formula; system; method; remark; reverse activation barrier from the separately adsorbed products [eV]
elementary step CH3CH2OH* → CH3CHOH* + H* on CO-covered Rh(111) with 9.9 preadsorbed CO per nm²; 1.01 nm² cell; r²SCAN+rVV10//rev-vdW-DF2; "the same calculation in rev-vdW-DF2 missed its lab check on clean surfaces' barriers; includes a transfer of charge that depends on the cell, and is probably overstated; the barrier may be too high, as the path starts above the reactants' lowest state; the barrier may be too low, as DFT didn't follow the whole path; the slab's lower magnetic state isn't used"; 0.62
loss of one H atom from adsorbed SiH4 to the Mo(110) surface, leaving SiH3* and H*, at a bromine precoverage of 3.6 atoms per nm²; 1.12 nm² cell; optB88-vdW//rev-vdW-DF2; "the same calculation in rev-vdW-DF2 missed its lab check on clean surfaces' barriers; an adsorbed state may be short-lived"; 0.54